DFT results

r²SCAN predicts that CoZrHfSi₂ (I4̄m2, no. 119) has a net magnetic moment of 0.30 μB per atom.
HISS gives AgPtMn₂ (F222, no. 22) a net magnetic moment of 2.32 μB per atom.